Computed values

According to r2SCAN meta-GGA, tetragonal PbCdSeTe [#115] has a formation energy per atom of -0.46 eV atom⁻¹.

At the EAM (force field) level, Co3Pt2PdNi2 [Pmmm] (remark: without LO-TO splitting) shows a maximum zone-center phonon frequency (no LO-TO splitting) of 271 cm^-1.

According to DFT (PBEsol), trigonal UCu2P2 [#164] (+1.5% biaxial strain in the (10-10) plane) has a computed band gap Eg of 0.00 eV.

At the DFT-LDA level, trigonal Pb2CdBr6 [#162] (-1.5% uniaxial strain along [11-20]) shows a volume per atom of 29.9 A^3/atom.

According to DFT-LDA, MgInB4 [P6/mmm] has a density of electronic states g(E) within roughly 0.2 eV on either side of the Fermi level of 0.187 states/eV per atom.

At the vdW-DF3-opt2 level, tetragonal TiNb4 [#87] shows a computed band gap Eg of 0.00 eV.

At the DFT (PBEsol) level, RbLaSe2 [R-3m] shows a computed band gap Eg of 2.16 eV.

At the r²SCAN+D3(BJ) level, trigonal Bi4As2O3 [#164] (remark: doubtful: the gap is so narrow that the bands may be crossed or inverted) shows a computed Eg^dir of 0.914 eV.

According to HSE06 hybrid DFT, monoclinic ordered WTe1.25S0.75 [#8] has a computed band gap Eg of 1.21 eV.

According to DFT (PBEsol), orthorhombic Zr3PbC [#63] (-0.8% biaxial strain in the (010) plane) has a density of electronic states g(E) within roughly 0.2 eV on either side of the Fermi level of 0.482 states/eV per atom, an elastic strain energy of 1.482 meV per atom and a half-trace of the in-plane stress tensor (compression negative) of -1.441 GPa.

According to DFT (PBEsol), tetragonal SrHg4Ge3 [#123] has a second-order elastic constant C33 of 76.96 GPa, a second-order elastic constant C44 of 15.85 GPa and a Voigt-Reuss-Hill Poisson ratio ν_VRH of 0.421.

At the DFT-LDA level, C10H3Br2Cl2IN2 [P1] (at 2 GPa) (remark: doubtful) shows a CBM effective mass of 2.82 mₑ.

According to DFT (PBEsol), tetragonal RuCuAl3 [#107] has a volume per atom of 13.5 A^3/atom.

At the PET-MAD-S 1.6 (machine-learned potential) level, rhombohedral La4In3 [#148] shows a lowest zone-center optical phonon frequency (negative if imaginary) of 11.28 cm^-1.

According to DFT-LDA, cubic CsNaMnH6 [#216] has a net magnetic moment μ of 0.33 μB per atom.

At the CAM-B3LYP level, Sn2SiSSe5 [P3m1] (on the lattice of Sn2GeSSe5) shows a computed Eg^dir of 3.814 eV.